Calculated properties

CuInF₆ (P-31c, trigonal) by r²SCAN → calculated electronic band gap with the voids filled by Li atoms 1.25 eV
Cs4CrReP4 (C2/m) by r2SCAN+rVV10 (remark: the magnetic order is undecided) → magnetic moment 0.0 Bohr magnetons per atom
K₂Li₃Mn₃O₈ (C2, monoclinic) by r2SCAN+U → enthalpy of formation -1.8 eV/atom
AuIn₅Bi (I4mm, tetragonal) by r²SCAN → compression modulus 37 GPa
cubic FeZrF₆ by GGA-PBE → maximum on-site magnetic moment 3.44 μ_B, volume magnetization μ0M 0.34 T, energy of the lowest non-ferromagnetic order relative to the ferromagnetic state 0.0 meV per magnetic atom
CrSbO₃ (R3c, rhombohedral) by r2SCAN+rVV10 → calculated energy band gap 2.4 eV
Mn2O3 (C2/c), double counting: following, kelvin: 600 by PBEsol+DMFT at 600 K, paramagnetic → DMFT band gap in the paramagnetic phase 1.2 eV, largest long-lived local moment of the paramagnet along a single axis from dynamical mean-field theory 3.9 μ_B, largest equal-time local moment ⟨m_z²⟩^(1/2) from dynamical mean-field theory (DMFT) 3.97 μ_B; vs experiment: Mn2O3 (ζ, perovskite, P-1): band gap = 0.45 eV (direct)
RaWO₄ (I4₁/a, tetragonal), gap: HSE06 by the Bethe-Salpeter equation (on r2SCAN's bands, from HSE06's gap) → excitation energy of the lowest bright exciton (using the HSE06 band gap) 4.53 eV